Computed values

According to r²SCAN+rVV10, the band of the N-H stretch of hydrogen-bonded NH2 bonded to Hf and Si (one mode per cell) at the reacting site after the step N-HfCl3* + NH3 → N-HfCl2(NH2)* + HCl (earlier: HfCl4 binds at N-H and loses Cl as HCl) on β-Si<sub>3</sub>N<sub>4</sub>(0001) with NH<sub>2</sub> and NH coverages of 6.0 and 6.0 nm⁻² (A<sub>cell</sub> = 1.5 nm²) (remark: the product may have lower forms) has an avg. bond length (stretching bonds) of 1.034 Å, a Cartesian spring constant between the bonded atoms along the internuclear axis of 33.2 eV/Å² and a H···N hydrogen bond distance of 2.00 Å. According to r²SCAN+rVV10, the band of the antisymmetric Hf-N stretch of N bonded to two C and Hf (mixed with the rock of CH3 bonded to N; skeletal bend at N bonded to two C and Hf; one mode per cell) at the reacting site after the step O-H* + Hf(NEtMe)4 → O-Hf(NEtMe)3* + HNEtMe on Ge(100)-(2×1), with one OH and one H on each dimer, and every OH on the same side of the row (1.3 nm² cell) (remark: the product may have lower forms) has an avg. bond length (stretching bonds) of 2.050 Å, a Cartesian spring constant between the bonded atoms along the internuclear axis of 16.7 eV/Å² and a participation of the named motion in the band of 37 %. At the GGA-PBEsol level, the band of the antisymmetric Hf-F stretch of F bonded to two Hf (mixed with the skeletal bend at Hf bonded to five F and O; one mode per cell) on a-HfO<sub>2</sub> with an areal F density of 6.7 atoms nm⁻² (A<sub>cell</sub> = 1.2 nm²) (remark: one small patch, and a learned potential made the glass) shows an avg. bond length (stretching bonds) of 2.113 Å. At the rev-vdW-DF2 level, the band of the symmetric Si-H stretch of SiH3 bonded to Ge (one mode per cell) at the reacting site after the step SiH4(g) → SiH3* + H* (at neighbouring atoms of two dimers in one row (bare Ge and bare Ge)) on clean Si(001)-2×1 (2.4 nm² cell) (remark: the product may have lower forms) shows an avg. bond length (stretching bonds) of 1.495 Å. At the rev-vdW-DF2 level, the band of the antisymmetric N-C stretch of CH3 bonded to N (mixed with the rock of CH3 bonded to N; bend of OH bonded to Si; the lower in wavenumber of 2 such; one mode per cell) at the reacting site before the step O-Hf(C5H5)(NMe2)2* → O-HfH(C5H5)(NMe2)* + MeN=CH2 (earlier: HfCp(NMe2)3 binds at O-H and loses NMe2 as HNMe2) on Q³ α-cristobalite SiO<sub>2</sub>(101) surface (4.9 SiOH nm⁻²) (A<sub>cell</sub> = 1.6 nm²) shows an avg. bond length (stretching bonds) of 1.467 Å. According to r²SCAN+rVV10, the band of the symmetric Al-O stretch of O bonded to two Al and Hf (mixed with the Hf-O stretch of O bonded to two Al and Hf; skeletal bend at Al bonded to six O; one mode per cell) at the reacting site after the step O-H* + Hf(OMe)4 → O-Hf(OMe)3* + MeOH on hydroxylated α-Al2O3(0001), with 15.3 bridging OH per nm² (1.4 nm² cell) (remark: the product may have lower forms) has an avg. bond length (stretching bonds) of 1.798 Å and a Cartesian spring constant between the bonded atoms along the internuclear axis of 10.4 eV/Å². At the rev-vdW-DF2 level, the band of the C-H stretch of CH bonded to C and Si (2 modes per cell) at the reacting site after the step C2H2(g) → C2H2* (at the two atoms of one dimer (bare Si and bare Si)) on otherwise H-covered 3C-SiC(001)-2×1 (A<sub>cell</sub> = 1.5 nm²) (remark: the product may have lower forms) shows an avg. bond length (stretching bonds) of 1.101 Å. According to GGA-PBEsol, the band of the symmetric N-H stretch of weakly hydrogen-bonded NH2 bonded to Al (2 modes per cell) at the reacting site before the step N-H* + SiMe3(NMe2) → N-SiMe3* + HNMe2 on AlN(10-10), with one NH2 on each top Al and one H on each top N (0.9 nm² cell) has an avg. bond length (stretching bonds) of 1.029 Å.